compound  space group  case  method  remark  result
Ag1 Bi1 Sr1  Pnma, #62  -  GGA-PBEsol  -  lattice constant a 8.070 Å; b 4.928 Å; c-axis length 8.458 Å; density ρ 7.987 g/cm^3; average nearest-neighbour interatomic distance 3.043 Å; minimum interatomic distance 2.885 Å
MgCd3Sn2O8  Pm  neutral O interstitial, 56-atom cell, from the pure elements  SevenNet-l3i5+D3(BJ) (machine-learned potential)  -  energy of formation 1.45 eV
Br18 Mg3 Mn2 Sn1  P-1, #2  -  GGA-PBEsol  doubtful: it relaxed to a cell whose proportions differ from the given one's by over 8%  mean atomic volume 26.1 Å³/atom
Ag8 Mg1 Sn2  C2/m, #12  (110) surface, film thickness 3.9 Å  r²SCAN  -  WF 4.44 eV
As2 Ta1 W1  Amm2, #38  -  r²SCAN  -  formation energy -0.17 eV per atom
CdHg2Zn3Te6  Pm  neutral Cd-on-Hg antisite (site 1 of 2), 24-atom cell, from the pure elements  GGA-PBEsol  -  energy of formation -0.47 eV
hcp Hf  P63/mmc  (0001) surface, 15.0 Å film  rSCAN  -  average DOS within approximately ±0.2 eV of the Fermi level 1.006 states/eV per atom
As1 Ba2  -  slab model of the (100) surface, ≈10 Å thick, Ba → Ca substitution at the outermost Ba sites  GGA-PBEsol  -  WF 2.08 eV
KTcO3  P21/m  -  GGA-PBEsol  -  formation energy -1.65 eV per atom
ordered PdNiSn0.25Ge0.75  Fmm2, #42  -  r²SCAN  -  average distance d_avg from Ge to the 9 nearest atoms 2.522 Å
Fe3 Si1 Zr2  P6_3/mmc, #194  hafnium incorporated on the zirconium sublattice (Hf_Zr), 25% Hf doping  r²SCAN  -  average DOS within approximately ±0.4 eV of the Fermi level 0.431 states/eV per atom; spin polarization near EF 8.02 %; total spin magnetic moment of the cell 8.465 μB; maximum site-projected spin moment 2.011 μB
Ag2 Cd1 S2 Se2 Sn1  C2, #5  neutral interstitial tin (Sn_i), 32-atom supercell, elemental reference states  vdW-DF-cx  doubtful: it includes the strain energy of another functional's geometry  energy of formation 0.58 eV
Ga1 Rh6 V1  P4/mmm, #123  neutral rhodium vacancy defect (Va_Rh) (next to 2 Ga, 8 Rh and 2 V), 32-atom supercell, elemental reference states  r²SCAN  -  energy of formation 2.22 eV
Ta3VPt8Ni4  I222  -  r²SCAN  -  average distance d_avg from V to the 12 nearest atoms 2.713 Å
Ca1 Mg1 Y2  P4/mmm, #123  (110) surface, film thickness 5.3 Å  WC  -  average DOS within approximately ±0.2 eV of the Fermi level 1.391 states/eV per atom
HfTi4N5  I4/mmm  (110) surface, 6.4 Å film  TM  -  WF 2.66 eV
Sn5 Te6  C2/m, #12  selenium incorporated on the tellurium sublattice (Se_Te) (site 1 of 3), 1 out of 18  HSE  -  average DOS within approximately ±0.4 eV of the Fermi level 0.442 states/eV per atom
As2 Na1 Pt1 Rb1  C2/c, #15  neutral interstitial arsenic (As_i), 30-atom supercell, elemental reference states  HSE  doubtful: it includes the strain energy of another functional's geometry  energy of formation 1.26 eV
Hf3VFe8  R3m  neutral V-on-Hf antisite (next to 12 Fe and 4 Hf), 36-atom cell, from the pure elements  r2SCAN+rVV10  doubtful: it includes the strain energy of another functional's geometry  energy of formation 1.00 eV
Ge2 Ni1 Pd3 Si2  Pm, #6  -  PET-OMat-S (machine-learned potential)  -  formation energy -0.43 eV per atom
Al6 Cu1 Pt3  P3m1, #156  (11-20) surface, film thickness 8.4 Å  HSE03  doubtful: it includes the strain energy of another functional's geometry  surface energy γ 1.46 J m-2
P1 S1 Zr1  P4/nmm, #129  -  r2SCAN+SOC  -  average DOS within approximately ±0.2 eV of the Fermi level 0.300 states/eV per atom
Ca3 N1 Sb1  P6_3/mmc, #194  silicon incorporated on the antimony sublattice (Si_Sb), 1 out of 6  GGA-PBEsol  -  substitution energy E_sub 2.47 eV
Fe2PtNi  R-3m  (11-20) surface, 6.5 Å film  GGA-PBEsol  -  average DOS within approximately ±0.2 eV of the Fermi level 0.987 states/eV per atom; spin polarization near EF -59.01 %; maximum site-projected spin moment 3.026 μB